{"compound": "Mg2TiAu3", "space_group": "P4/mmm", "method": "MACE-MPA-0 (machine-learned potential)", "cell volume per atom [Å^3/atom]": 17.8}